Cd1 Sb2 Sr2(100) slab (space group Cmc21, orthorhombic), 4.7 Å film by GGA-PBEsol -> electron affinity 3.3 eV
TiCuGeSi (space group P4/nmm) by GGA-PBEsol -> DOS near E_F (about ±0.2 eV) 0.503 states/eV per atom
Au2 Sn1(001) slab (space group I4/mmm, tetragonal), 12.7 Å film by HSE -> DOS near E_F (about ±0.2 eV) 0.304 states/eV per atom
Co2 Ga2 Sr1(100) slab (space group I4/mmm, tetragonal), 6.2 Å film by DFT-LDA -> computed E_g 0.0 eV
Mg1 S4 Y2 (space group Cmc21, orthorhombic), V_Y^{0} center (6-fold site), 28-atom cell by DD-r2SCANH (remark: doubtful: the moment doesn't fit the electron count, so bands are partly filled on this k-mesh) -> computed largest eigenvalue gap in the neighborhood of the Fermi level 1.288 eV, computed energy separation between the highest filled and lowest empty states 0.000 eV, net spin magnetisation per cell 2.25 Bohr magnetons, maximum atom-resolved spin moment 0.654 Bohr magnetons; vs experiment: undoped Mg1 S4 Y2 (phase not stated): band gap 2.38 eV (monoclinic)
Pt1 S5 Sn3 Te3 (space group Cm, monoclinic), Al_Sn center (site 1 of 3), 1 in 6 by r2SCAN+D3(BJ) -> DOS near E_F (about ±0.4 eV) 0.127 states/eV per atom
In1 Ti3 (space group Fm-3m, cubic), N_i^{0} center, 32-atom cell by BEEF-vdW (remark: doubtful) -> net spin magnetisation per cell 14.67 Bohr magnetons
FrSnTe3 (space group P-1) by r2SCAN+D3(BJ)-ATM -> ΔE_f -0.6 eV per atom